DFT results

When AlCo (space group No. 12) is calculated with GGA-PBEsol, the mean first-shell distance at the Co site is 2.489 Å.
When TiIrCo2Si4 (space group No. 6) is calculated with GGA-PBEsol, the mean first-shell distance at the Co site is 2.515 Å.